InGa2Sc3N6 (Amm2) by PBEsol -> calculated Eg 0.37 eV